Simulation summary

crystal, space group, system, theory, result
CaBeNH, "P3m1, #156", -, PBEsol, E_f -0.71 eV atom⁻¹
Ti₂WMoC₄ (titanium tungsten molybdenum carbide), "C2/m, #12", -, r²SCAN, incompressibility 316 GPa
intermetallic RhSn, "Pm-3m, #221", -, HSEsol, computed energy band gap 0.00 eV
FeSbO₄, "I4₁md, #109", spins antiparallel between neighbouring (001) planes, r²SCAN, net spin moment 0.00 Bohr magnetons per atom